DFT results

Compound, System, Functional, Remark, Result
bare Ru(0001) surface, "tricarbonyl(trimethylenemethane)ruthenium adsorbed on a full inhibitor layer of N,N-dimethylaniline (bound by PhNMe2 → C8H10N* + ½ H2; 1.9 per nm²), supercell area of 1.57 nm²", r²SCAN+rVV10, -, shortest distance from the molecule's O to an inhibitor's H 2.50 Å; precursor Ru height relative to the top of the undisturbed layer (highest heavy atom) 2.6 Å; net molecular charge in the adsorbed state (Bader partitioning) -0.03 e
bare TiN(100) slab, "tricarbonyl(trimethylenemethane)ruthenium adsorbed on a full inhibitor layer of hexanethiol (bound by HexSH → C6H13S* + ½ H2; 5.6 per nm²), supercell area of 1.78 nm²", r²SCAN+rVV10, its electronic state is in doubt, shortest distance from the molecule's O to an inhibitor's H 2.55 Å; precursor Ru height relative to the top of the undisturbed layer (highest heavy atom) 3.9 Å; net molecular charge in the adsorbed state (Bader partitioning) -0.01 e
amorphous SiO2 surface with an OH density of 4.1 nm⁻², "Mo(CO)6 adsorbed on a full inhibitor layer of butyltrihydroxysilane (bound by Si(nBu)(OH)3 + H* → SiC4H11O2* + H2O; 2.8 per nm²), less one molecule per cell,, supercell area of 1.45 nm²", r²SCAN+rVV10, one patch of a glass that a learned potential made; the slab has a lower form, shortest distance from the molecule's O to an inhibitor's H 2.10 Å; precursor Mo height relative to the top of the undisturbed layer (highest heavy atom) -1.0 Å; net molecular charge in the adsorbed state (Bader partitioning) -0.02 e
amorphous Al2O3 surface with an OH density of 7.2 nm⁻², "Mo(CO)6 adsorbed on a full inhibitor layer of butylamine (bound by BuNH2 + OH* → C4H10N* + H2O; 3.6 per nm²), supercell area of 1.11 nm²", r²SCAN+rVV10, one patch of a glass that a learned potential made; the slab has a lower form, shortest distance from the molecule's O to an inhibitor's H 2.35 Å; precursor Mo height relative to the top of the undisturbed layer (highest heavy atom) -0.6 Å; net molecular charge in the adsorbed state (Bader partitioning) -0.05 e
bare W(110) surface, "Mo(CO)6 adsorbed on a full inhibitor layer of acetic acid (bound by AcOH → C2H3O2* + ½ H2; 7.4 per nm²), supercell area of 1.48 nm²", r²SCAN+rVV10, -, shortest distance from the molecule's O to an inhibitor's H 2.58 Å; precursor Mo height relative to the top of the undisturbed layer (highest heavy atom) 4.4 Å; net molecular charge in the adsorbed state (Bader partitioning) -0.07 e
bare Mo(110) surface, "Mo(CO)6 adsorbed on a full inhibitor layer of 1-octanethiol (bound by OctSH → C8H17S* + ½ H2; 5.9 per nm²), less one molecule per cell,, supercell area of 1.54 nm²", r²SCAN+rVV10, the reference layer relaxed to a lower form, shortest distance from the molecule's O to an inhibitor's H 2.56 Å; precursor Mo height relative to the top of the undisturbed layer (highest heavy atom) 2.2 Å; net molecular charge in the adsorbed state (Bader partitioning) -0.10 e
bare Cu(111), "Hf(NO3)4 adsorbed on a full inhibitor layer of butanethiol (bound by BuSH → C4H9S* + ½ H2; 6.1 per nm²), less one molecule per cell,, 1.48 nm² cell", r²SCAN+rVV10, "the adsorbed precursor is ionized, so this holds only at about one per cell", shortest distance from the molecule's O to an inhibitor's H 2.44 Å; precursor Hf height relative to the top of the undisturbed layer (highest heavy atom) 1.5 Å; net molecular charge in the adsorbed state (Bader partitioning) -0.42 e
amorphous Si3N4 with 4.3 NH2 and 4.3 NH per 100 Å² of surface, "Mo(CO)6 adsorbed on a full inhibitor layer of butyltrihydroxysilane (bound by Si(nBu)(OH)3 + NH2* → SiC4H11O3* + NH3; 3.4 per nm²), less one molecule per cell,, supercell area of 1.16 nm²", r²SCAN+rVV10, one patch of a glass that a learned potential made; the reference layer relaxed to a lower form; the slab has a lower form, shortest distance from the molecule's O to an inhibitor's H 2.31 Å; precursor Mo height relative to the top of the undisturbed layer (highest heavy atom) -1.7 Å; net molecular charge in the adsorbed state (Bader partitioning) -0.05 e